Computed values

r²SCAN+rVV10 run on WMoSi2 (space group P-3m1), (10-10) surface, 5.4 Å film finished: electronic density of states near the Fermi level (within about 0.2 eV) = 0.769 states/eV per atom
DFT (LDA) run on trigonal HfSeTe (space group P3m1), bismuth atom occupying a selenium lattice site (Bi_Se), 1 in 9 finished: electronic density of states near the Fermi level (within about 0.4 eV) = 0.317 states/eV per atom